With BEEF-vdW, we obtain for the Al_{Ga} defect (site 1 of 3) in Sr2Ir3PtGa4 (space group P-4m2) (1-in-16 replacement) (remark: doubtful: it includes the strain energy of another functional's geometry) a ΔE_sub of -0.4 eV.

With N12, we obtain for Zr substituting for W in D019 WIr3 (space group P63/mmc) (1 in 6) (remark: doubtful: it includes the strain energy of another functional's geometry) a ΔE_sub of -1.8 eV.

With r²SCAN+SOC, we obtain for Sn substituting for Bi in Pt9In2Bi (space group P4/mmm) (1 in 4) (remark: doubtful: it includes the strain energy of another functional's geometry) a ΔE_sub of -1.8 eV.

Calculations on the Ta_{Y} defect in Y2RuAgC (space group P4/mmm) (1-in-12 replacement) with DFT (r2SCAN) yield a ΔE_sub of 1.8 eV.